r2SCAN-D4/SMD//B3LYP-D4 gives the cleavage by aqueous HF of the Hf–N bond in a Hf(OH)₃-NHHf(OH)₃ cluster modeling the oxidized surface of hafnium nitride (3 further explicit waters, etchant at 1 mol/L, a path on which the metal first binds the new group) (remark: this method missed its lab check; the metal has fewer neighbors than in many solids, so may react far more easily than its film; the metal may hold too few waters; ωB97M-V's barriers on metals are below measured ones; forms with a further bridge, which can be much lower, were left out) a Gibbs energy of activation at 25 °C taken as the largest increase from the reactants or any preceding minimum of 57.6 kJ/mol and a common logarithm of the transition-state theory (TST) rate per bond per second in 1 molar etchant at 25 °C of 2.7.
ωB97M-V/C-PCM//B3LYP-D4 predicts that the aqueous cleavage of the Si-N bond of Si(NHSiH3)2(NH2)-NHSiH3 (a cluster model of silicon nitride) by H2F3⁻ (3 further explicit waters, etchant at 1 mol/L, associative path) (remark: this method missed its lab check; probably overstates the barrier, as another protonated group would leave first; ωB97M-V's Si-N barriers are far below those from measured etch rates) has a Gibbs energy of activation at 25 °C taken as the largest increase from the reactants or any preceding minimum of 42.9 kJ/mol and a common logarithm of the transition-state theory (TST) rate per bond per second in 1 molar etchant at 25 °C of 5.3.